Simulation summary

DFT-r2SCAN run on TiNbO3N [P21/c] finished: magnetization M = 0.00 μ_B/atom
r2SCAN+rVV10 run on chalcopyrite SnBeN₂ finished: magnetization M = 0.00 μ_B/atom
r2SCAN+rVV10 run on BiScO4 [P-421m] finished: magnetization M = 0.00 μ_B/atom
r2SCAN+rVV10 run on Nb2O3F3 [I213] finished: magnetization M = 0.12 μ_B/atom
r2SCAN+rVV10 run on BeSc₂Si₃ [P6/mmm, #191] finished: magnetization M = 0.00 μ_B/atom
DFT-r2SCAN run on Sn₂Cs₂O₃ [R-3m, #166] finished: magnetization M = 0.00 μ_B/atom
DFT-HSE06 run on Y3Cu8MgO16 [P1] finished: magnetization M = 0.04 μ_B/atom
DFT-r2SCAN run on TiBeBO₄ [Pnma, #62] (remark: the magnetic order is undecided) finished: magnetization M = 0.14 μ_B/atom
DFT-r2SCAN run on Sn₂₃O₄₄ [C2/m, #12] finished: magnetization M = 0.00 μ_B/atom
r2SCAN+D4 run on As2Te2Se [C2/m] finished: magnetization M = 0.00 μ_B/atom
DFT-r2SCAN run on Zn₂HgSb₃ [Pbca, #61] finished: magnetization M = 0.00 μ_B/atom
DFT-r2SCAN run on GdAgTi2O6 [Pmn21] (remark: the magnetic order is undecided) finished: magnetization M = 0.70 μ_B/atom
r2SCAN+rVV10 run on In₄SbTe₃ [Pm-3m, #221] finished: magnetization M = 0.00 μ_B/atom
DFT-r2SCAN run on Cu₂BN [P-3m1, #164] finished: magnetization M = 0.00 μ_B/atom
DFT-r2SCAN run on HgMg₂As₂ [I4₁/acd, #142] finished: magnetization M = 0.00 μ_B/atom
DFT-r2SCAN run on Ba₂C₁₂HF [P3m1, #156] (remark: the magnetic order is undecided) finished: magnetization M = 0.04 μ_B/atom
r2SCAN+rVV10 run on MnNaHTe [P-6m2, #187] finished: magnetization M = 0.00 μ_B/atom
DFT-r2SCAN run on Sc₆NiMgO₁₂ [R-3, #148] finished: magnetization M = 0.00 μ_B/atom
r2SCAN+rVV10 run on Ga3N2O2F11 [P21/c] finished: magnetization M = 0.00 μ_B/atom
DFT-r2SCAN run on Tb₃Ge₂ReO₁₂ [C2/c, #15] (remark: 4f moments left out) finished: magnetization M = 0.00 μ_B/atom
DFT-HSE06 run on cadmium selenide (CdSe) [P4₂/mnm, #136] finished: magnetization M = 0.00 μ_B/atom
r2SCAN+rVV10 run on RhH₃ [P-3m1, #164] finished: magnetization M = 0.00 μ_B/atom
DFT-HSE06 run on Ca₂ThGeMo₂O₁₂ [I4₁/a, #88] finished: magnetization M = 0.00 μ_B/atom
r2SCAN+rVV10 run on PtBaSb [P-6m2, #187] finished: magnetization M = 0.00 μ_B/atom